DFT results

We ran r²SCAN on the (010) surface plane of Pt5NiSi3 (space group Amm2) (16.9 Å thick film) (remark: doubtful: it includes the strain energy of another functional's geometry) and found that its specific surface energy is 1.55 J/m2.